Relaxed structures from a DFT study of the etch step NF3(g) → F (on 1 Ga) + NF2 (on 1 P) (NF3 breaking its N-F bond) on bare GaP(110)

They can include metastable forms and reference structures, such as a clean host or a free molecule. Learned potentials proposed many of the starting structures, and made any amorphous part.

A slab (F3Ga30NP30), relaxed in r2SCAN+rVV10 with the first 24 atoms held:
64
Lattice="11.5331 0 0 0 10.8735 0 0 0 25" pbc="T T F"
P 1.923 1.507 6
P 5.767 1.509 6
P 9.61 1.507 6
P 1.922 6.945 6.001
P 5.767 6.945 6
P 9.611 6.945 6.001
Ga 0 0.376 6.609
Ga 3.845 0.375 6.609
Ga 7.688 0.375 6.609
Ga 0 5.812 6.609
Ga 3.845 5.813 6.609
Ga 7.689 5.813 6.609
Ga 1.923 2.694 8.055
Ga 5.767 2.695 8.055
Ga 9.611 2.694 8.055
P 0 4.058 8.123
P 3.844 4.06 8.124
P 7.689 4.06 8.124
Ga 1.922 8.131 8.055
Ga 5.767 8.131 8.055
Ga 9.611 8.131 8.055
P 0 9.496 8.125
P 3.844 9.496 8.125
P 7.689 9.496 8.125
Ga 0.002 -0.001 10.048
Ga 7.687 -0.001 10.047
P 1.924 1.377 10.043
P 5.767 1.377 10.043
P 9.612 1.377 10.043
Ga 3.845 5.44 10.046
Ga 7.69 5.444 10.044
Ga 11.531 5.443 10.042
P 1.924 6.82 10.047
P 5.766 6.822 10.048
P 9.611 6.823 10.045
Ga 3.846 10.87 10.058
Ga 1.918 2.695 12.025
Ga 5.772 2.692 12.027
Ga 9.613 2.693 12.028
P 3.846 4.05 11.958
P 7.692 4.056 11.957
P 11.531 4.059 11.958
Ga 1.927 8.131 12.041
Ga 5.764 8.131 12.043
Ga 9.612 8.133 12.038
P 0.004 9.495 11.974
P 3.845 9.501 11.991
P 7.688 9.496 11.974
Ga 0 0.381 13.487
Ga 3.843 0.36 13.547
Ga 7.691 0.38 13.487
Ga 3.848 5.795 13.478
Ga 7.695 5.802 13.478
Ga 11.531 5.804 13.479
P 1.912 1.532 14.083
P 5.777 1.527 14.084
P 9.612 1.515 14.09
P 1.925 6.926 14.087
P 5.77 6.927 14.088
P 9.612 6.941 14.091
N 3.794 10.189 15.959
F 4.822 9.378 16.362
F 2.683 9.496 16.362
F 3.85 0.341 16.867

A slab (F3Ga30NP30), relaxed in r2SCAN+rVV10 with the first 24 atoms held:
64
Lattice="11.5331 0 0 0 10.8735 0 0 0 25" pbc="T T F"
P 1.923 1.507 6
P 5.767 1.509 6
P 9.61 1.507 6
P 1.922 6.945 6.001
P 5.767 6.945 6
P 9.611 6.945 6.001
Ga 0 0.376 6.609
Ga 3.845 0.375 6.609
Ga 7.688 0.375 6.609
Ga 0 5.812 6.609
Ga 3.845 5.813 6.609
Ga 7.689 5.813 6.609
Ga 1.923 2.694 8.055
Ga 5.767 2.695 8.055
Ga 9.611 2.694 8.055
P 0 4.058 8.123
P 3.844 4.06 8.124
P 7.689 4.06 8.124
Ga 1.922 8.131 8.055
Ga 5.767 8.131 8.055
Ga 9.611 8.131 8.055
P 0 9.496 8.125
P 3.844 9.496 8.125
P 7.689 9.496 8.125
Ga 0.002 0.001 10.048
Ga 3.845 -0.001 10.05
Ga 7.688 0.001 10.047
P 1.923 1.381 10.044
P 5.766 1.38 10.047
P 9.612 1.379 10.045
Ga 3.845 5.439 10.046
Ga 7.688 5.439 10.046
Ga 11.532 5.44 10.044
P 1.922 6.819 10.048
P 5.766 6.819 10.046
P 9.61 6.82 10.046
Ga 1.919 2.697 12.031
Ga 5.767 2.69 12.04
Ga 9.611 2.692 12.034
P 3.845 4.056 11.966
P 7.689 4.055 11.964
P 11.531 4.059 11.962
Ga 1.924 8.132 12.041
Ga 5.766 8.133 12.035
Ga 9.612 8.133 12.037
P 0.001 9.496 11.973
P 3.844 9.498 11.975
P 7.689 9.496 11.971
Ga 0 0.378 13.488
Ga 3.84 0.369 13.507
Ga 7.686 0.374 13.49
Ga -0.001 5.806 13.484
Ga 3.846 5.805 13.484
Ga 7.696 5.806 13.479
P 1.917 1.521 14.085
P 5.766 1.509 14.097
P 9.609 1.509 14.092
P 1.922 6.935 14.094
P 5.773 6.936 14.084
P 9.613 6.942 14.092
F 3.347 9.888 15.798
N 4.033 8.86 16.493
F 5.203 9.501 16.818
F 3.363 8.865 17.688

A slab (F3Ga30NP30), relaxed in r2SCAN+rVV10 with the first 24 atoms held:
64
Lattice="11.5331 0 0 0 10.8735 0 0 0 25" pbc="T T F"
P 1.923 1.507 6
P 5.767 1.509 6
P 9.61 1.507 6
P 1.922 6.945 6.001
P 5.767 6.945 6
P 9.611 6.945 6.001
Ga 0 0.376 6.609
Ga 3.845 0.375 6.609
Ga 7.688 0.375 6.609
Ga 0 5.812 6.609
Ga 3.845 5.813 6.609
Ga 7.689 5.813 6.609
Ga 1.923 2.694 8.055
Ga 5.767 2.695 8.055
Ga 9.611 2.694 8.055
P 0 4.058 8.123
P 3.844 4.06 8.124
P 7.689 4.06 8.124
Ga 1.922 8.131 8.055
Ga 5.767 8.131 8.055
Ga 9.611 8.131 8.055
P 0 9.496 8.125
P 3.844 9.496 8.125
P 7.689 9.496 8.125
Ga 0.001 0.002 10.048
Ga 3.844 0.001 10.048
Ga 7.688 0.002 10.048
P 1.922 1.381 10.046
P 5.766 1.381 10.045
P 9.611 1.38 10.046
Ga 0 5.439 10.045
Ga 3.844 5.439 10.047
Ga 7.689 5.44 10.046
P 1.922 6.819 10.047
P 5.766 6.818 10.046
P 9.611 6.819 10.047
Ga 1.92 2.692 12.038
Ga 5.767 2.695 12.035
Ga 9.611 2.694 12.034
P -0.001 4.058 11.966
P 3.843 4.057 11.967
P 7.689 4.058 11.964
Ga 1.924 8.133 12.038
Ga 5.764 8.133 12.036
Ga 9.611 8.133 12.037
P 0.001 9.497 11.971
P 3.844 9.498 11.969
P 7.688 9.496 11.972
Ga 0.001 0.376 13.489
Ga 3.843 0.359 13.511
Ga 7.687 0.376 13.488
Ga -0.001 5.809 13.484
Ga 3.842 5.808 13.485
Ga 7.693 5.807 13.482
P 1.921 1.512 14.093
P 5.768 1.514 14.089
P 9.61 1.509 14.093
P 1.921 6.942 14.093
P 5.769 6.936 14.087
P 9.611 6.944 14.093
F 3.821 9.66 15.631
N 5.007 9.666 16.417
F 4.79 8.588 17.222
F 4.754 10.714 17.264
